DFT results

Calculations on VAtO5 in No. 9 with r²SCAN+rVV10 yield a distance to the next valence band of 0.01 eV. Calculations on ZrBa2Te4 in No. 11 with r²SCAN+rVV10 yield a distance to the next valence band of 0.05 eV. With r²SCAN+rVV10, we obtain for Tl3NaCs2Br6 in No. 12 a distance to the next valence band of 0.00 eV. With r2SCAN, we obtain for TlAg2RhF6 in R-3 a distance to the next valence band of 0.16 eV. With r²SCAN+rVV10, we obtain for Sc2Te3 in P21/m a distance to the next valence band of 0.00 eV. Calculations on MgSnN2 (magnesium tin nitride) in No. 122 with r2SCAN yield a distance to the next valence band of 0.00 eV. Calculations on K2Mo4O13 in P-1 with r2SCAN yield a distance to the next valence band of 0.00 eV. Calculations on ordered Sr0.5Ca0.5AgP in No. 164 with r2SCAN yield a distance to the next valence band of 0.00 eV.